[r²SCAN] cubic HgNa2Pb [#216]: real part of the relative permittivity at 633 nm = 12, imaginary part of the relative permittivity at 633 nm = 33
[r²SCAN] monoclinic InPd8Te2 [#12]: real part of the relative permittivity at 633 nm = -7.7, imaginary part of the relative permittivity at 633 nm = 22
[r²SCAN] tetragonal Ag4Al4Sr [#87]: real part of the relative permittivity at 633 nm = -3.0, imaginary part of the relative permittivity at 633 nm = 29
[r²SCAN] Ti2Mo6Al [C2/m]: real part of the relative permittivity at 633 nm = 0.41, imaginary part of the relative permittivity at 633 nm = 32
[r²SCAN] orthorhombic Al3CuHf2Ir2Zr [#38]: real part of the relative permittivity at 633 nm = -1.2, imaginary part of the relative permittivity at 633 nm = 24
[r²SCAN] hexagonal EuSiZn [#194]: real part of the relative permittivity at 633 nm = 3.8, imaginary part of the relative permittivity at 633 nm = 15
[r²SCAN] ErCu4Cd [F-43m]: real part of the relative permittivity at 633 nm = -13, imaginary part of the relative permittivity at 633 nm = 30
[r2SCAN+rVV10] monoclinic Ba4BrI2Ir [#10]: real part of the relative permittivity at 633 nm = 5.9, imaginary part of the relative permittivity at 633 nm = 2.2
[r2SCAN+rVV10] monoclinic Bi5Mg7 [#12]: real part of the relative permittivity at 633 nm = 16, imaginary part of the relative permittivity at 633 nm = 8.4
[r²SCAN] SmRhGe [Pnma]: real part of the relative permittivity at 633 nm = 5.9, imaginary part of the relative permittivity at 633 nm = 16
[r²SCAN] tetragonal GeO4Rh [#109]: real part of the relative permittivity at 633 nm = 6.1, imaginary part of the relative permittivity at 633 nm = 2.3
[r²SCAN] orthorhombic In5Pt2Y [#71]: real part of the relative permittivity at 633 nm = -3.1, imaginary part of the relative permittivity at 633 nm = 31
[r²SCAN] orthorhombic Au4Ca3Ge4 [#71]: real part of the relative permittivity at 633 nm = -0.27, imaginary part of the relative permittivity at 633 nm = 9.0
[r²SCAN] tetragonal CoMg2 [#140]: real part of the relative permittivity at 633 nm = 1.0, imaginary part of the relative permittivity at 633 nm = 19
[r²SCAN] tetragonal Ag3Al4Ba2Ge [#115]: real part of the relative permittivity at 633 nm = -9.3, imaginary part of the relative permittivity at 633 nm = 17
[r²SCAN] orthorhombic GePd8Ti2 [#71]: real part of the relative permittivity at 633 nm = 9.2, imaginary part of the relative permittivity at 633 nm = 31
[r²SCAN] tetragonal BaRhSn3 [#107]: real part of the relative permittivity at 633 nm = 0.07, imaginary part of the relative permittivity at 633 nm = 14
[r²SCAN] orthorhombic As2Ni6Sb4Sr3 [#71]: real part of the relative permittivity at 633 nm = -3.5, imaginary part of the relative permittivity at 633 nm = 12
[r²SCAN] hexagonal Ag3Sn6Sr2 [#189]: real part of the relative permittivity at 633 nm = -8.9, imaginary part of the relative permittivity at 633 nm = 25
[r2SCAN+U] quadruple perovskite PrCu3Mn4O12 [Im-3]: real part of the relative permittivity at 633 nm = 5.7, imaginary part of the relative permittivity at 633 nm = 3.3
[r²SCAN] orthorhombic CuPd5Sc6 [#71]: real part of the relative permittivity at 633 nm = -5.1, imaginary part of the relative permittivity at 633 nm = 5.7
[r²SCAN] ZrCo2SiB [I4mm]: real part of the relative permittivity at 633 nm = -1.9, imaginary part of the relative permittivity at 633 nm = 17
[r²SCAN] CaMgAl [Amm2]: real part of the relative permittivity at 633 nm = -13, imaginary part of the relative permittivity at 633 nm = 13
[r²SCAN] hexagonal Ga6LaNi4 [#187]: real part of the relative permittivity at 633 nm = -8.6, imaginary part of the relative permittivity at 633 nm = 17
[r²SCAN] cubic CsO6Pa2 [#227]: real part of the relative permittivity at 633 nm = 1.9, imaginary part of the relative permittivity at 633 nm = 1.2
[r²SCAN] tetragonal Ga2LaNi2 [#139]: real part of the relative permittivity at 633 nm = -8.4, imaginary part of the relative permittivity at 633 nm = 17
[r²SCAN] Pd4Au2Zn3 [C2/m]: real part of the relative permittivity at 633 nm = -8.9, imaginary part of the relative permittivity at 633 nm = 13
[r²SCAN] Cu2InSn2 [C2/c]: real part of the relative permittivity at 633 nm = -32, imaginary part of the relative permittivity at 633 nm = 29
[r²SCAN] orthorhombic BaCa2Si6 [#71]: real part of the relative permittivity at 633 nm = 3.7, imaginary part of the relative permittivity at 633 nm = 14
[r²SCAN] tetragonal CCaGeY2 [#123]: real part of the relative permittivity at 633 nm = 8.0, imaginary part of the relative permittivity at 633 nm = 14
[r2SCAN+rVV10] orthorhombic NbNiTe5 [#63]: real part of the relative permittivity at 633 nm = 2.5, imaginary part of the relative permittivity at 633 nm = 15
[r²SCAN] rhombohedral AuPt2Zn [#166]: real part of the relative permittivity at 633 nm = -11, imaginary part of the relative permittivity at 633 nm = 14